Computed values

| Crystal | Space group | System | Functional | Remark | Result |
|---|---|---|---|---|---|
| zinc-blende boron nitride | - | B_N, charge +1, spin 1/2, about Cs symmetry, nucleus: N with 4 B at 1.52 to 1.58 Å, 2.64 Å from the atom with the most spin, mean of 2 alike | r2SCAN on HSE06 geometries | the ground state is unsure | N↑ − N↓ in the atom's Voronoi cell 0.037 electrons |
| m-zirconia | - | Ir_Zr, charge 0, spin 1/2, about C1 symmetry, nucleus: Zr with 7 O at 2.05 to 2.26 Å, 3.2 Å from the atom with the most spin | r2SCAN on HSE06 geometries | - | N↑ − N↓ in the atom's Voronoi cell 0.003 electrons |
| zinc-blende GaAs | F-43m | Au on Ga's site, charge +1, spin 3/2, about C3v symmetry, nucleus: As with 4 Ga at 2.45 to 2.46 Å, 6.21 Å from the atom with the most spin, mean of 3 alike | PBEsol on HSE06 geometries | the ground state is unsure; not a gapped ground state in this method | N↑ − N↓ in the atom's Voronoi cell 0.035 electrons |
| α-quartz silica | - | V_O-S_O, charge -1, spin 1/2, about C1 symmetry, nucleus: Si with 3 O at 1.66 to 1.68 Å and 1 Si at 2.37 Å, 2.37 Å from the atom with the most spin | hybrid DFT (HSE06) | a lower, rearranged state exists | N↑ − N↓ in the atom's Voronoi cell 0.320 electrons; local s-channel spin population (PAW-sphere projection) 0.053 electrons; p contribution to the site's PAW-sphere spin magnetisation 0.064 electrons; integrated d spin density inside the atomic PAW sphere 0.018 electrons |
| 4H-silicon carbide | - | pair made of vanadium incorporated on the Si sublattice and Be incorporated on the Si sublattice, 4H polytype, charge 0, spin 1/2, on the hexagonal site of Si and the quasi-cubic site of Si, about C1 symmetry, nucleus: Si with 4 C at 1.86 to 1.90 Å, 1.86 Å from the atom with the most spin, the 2nd highest in isotropic coupling's size of 3 such | hybrid DFT (HSE06) | - | N↑ − N↓ in the atom's Voronoi cell 0.005 electrons; local s-channel spin population (PAW-sphere projection) -0.003 electrons; p contribution to the site's PAW-sphere spin magnetisation -0.006 electrons; integrated d spin density inside the atomic PAW sphere 0.009 electrons |
| diamond cubic Si | Fd-3m | Au on Si's site next to Se on Si's site, charge 0, spin 1/2, about Cs symmetry, nucleus: Au with 3 Si at 2.35 to 2.37 Å and 1 Se at 2.76 Å, part of the defect and with the most spin | r2SCAN on HSE06 geometries | sensitive to the k-mesh | N↑ − N↓ in the atom's Voronoi cell 0.190 electrons |
| indium phosphide (InP) | - | Cd_In-C_P, charge -1, spin 1/2, about C3v symmetry, nucleus: Cd with 3 P at 2.56 Å and 1 C at 2.67 Å, part of the defect, 2.67 Å from the atom with the most spin | DD-PBE0 on HSE06 geometries | - | N↑ − N↓ in the atom's Voronoi cell 0.055 electrons |
| cubic diamond (carbon) | - | Pt_C, charge -2, spin 1, about C3v symmetry, nucleus: Pt with 7 C at 1.89 to 2.52 Å, part of the defect and with the most spin | r2SCAN on HSE06 geometries | the ground state is unsure | N↑ − N↓ in the atom's Voronoi cell 0.583 electrons |
| beta-Si3N4 | P63/m | C on N's site next to Si on N's site, charge +1, spin 1/2, on the N site with 3 Si at a mean 1.73 Å and the N site with 3 Si at a mean 1.73 Å, about C1 symmetry, nucleus: Si with 3 N at 1.71 to 1.72 Å and 1 Si at 2.21 Å, 2.21 Å from the atom with the most spin | r2SCAN on HSE06 geometries | this charge is never the stable one | N↑ − N↓ in the atom's Voronoi cell 0.028 electrons |
| zinc-blende Si0.5Ge0.5 | F-43m | O_i-F_i, an ordered alloy, charge 0, spin 1/2, about Cs symmetry, nucleus: Si with 1 O at 1.62 Å, 1 F at 1.69 Å and 2 Ge at 2.37 Å, 2.85 Å from the atom with the most spin | PBEsol on HSE06 geometries | this charge is never the stable one; sensitive to the k-mesh | N↑ − N↓ in the atom's Voronoi cell 0.056 electrons |
| cubic yttrium oxide | Ia-3 | Zr_Y-F_O, charge +1, spin 1/2, on the Y site with 6 O at a mean 2.28 Å, about C1 symmetry, nucleus: Y with 6 O at 2.25 to 2.34 Å, 3.48 Å from the atom with the most spin | hybrid DFT (HSE06) | - | N↑ − N↓ in the atom's Voronoi cell 0.004 electrons; local s-channel spin population (PAW-sphere projection) 0.001 electrons; p contribution to the site's PAW-sphere spin magnetisation 0.002 electrons; integrated d spin density inside the atomic PAW sphere 0.003 electrons; f-electron spin density integrated over the atomic PAW sphere 0.001 electrons |
| zinc-blende GaP | F-43m | O on P's site next to interstitial H, charge +1, spin 1/2, about Cs symmetry, nucleus: P with 4 Ga at 2.34 to 2.36 Å, 2.34 Å from the atom with the most spin | hybrid DFT (HSE06) | this charge is never the stable one | N↑ − N↓ in the atom's Voronoi cell 0.043 electrons; local s-channel spin population (PAW-sphere projection) 0.002 electrons; p contribution to the site's PAW-sphere spin magnetisation 0.016 electrons; integrated d spin density inside the atomic PAW sphere 0.003 electrons |